According to PBEsol ΔSCF on HSE06 geometries, a Hf atom (bonded to 6 O at 2.04 to 2.24 Å; 2.3 Å from the defect's centre; 3.7 Å into the amorphous HfO2 from the interface) at an O vacancy (charge +1; spin moment 1 μB; 4.1 Å into the amorphous HfO2 from the interface) in a stack of HfO2 on Al2O3 (both amorphous) (remark: atoms' shifts narrowly missed their lab check; one small model of the interface; includes a wider rearrangement of the stack; includes a move of the unpaired electrons, which photoemission may not show; the frozen core made Hf's shifts 21% too large in test molecules) has a final-state (screening) contribution to the Hf 4f binding energy shift relative to the same atom in the defect-free structure of -0.56 eV.
According to PBEsol ΔSCF on HSE06 geometries, a Hf atom (bonded to 1 H at 1.96 Å and 6 O at 2.00 to 2.42 Å; bonded to the added H; 0.4 Å into the amorphous HfO2 from the interface) at interstitial H (charge -1; 0.9 Å into the amorphous SiO2 from the interface) in a stack of HfO2 on SiO2 (both amorphous) (remark: atoms' shifts narrowly missed their lab check; one small model of the interface; the frozen core made Hf's shifts 21% too large in test molecules) has a final-state (screening) contribution to the Hf 4f binding energy shift relative to the same atom in the defect-free structure of -0.14 eV.